formula	space group	system	functional	remark	result
Ga₂AlP₃	Pmm2	-	PBEsol	-	ΔEf -0.5 eV atom⁻¹
InGa7Se6S2	P3m1	at 1.5 GPa	r2SCAN+D3(BJ)	without LO-TO splitting	top zone-centre optical mode 336 1/cm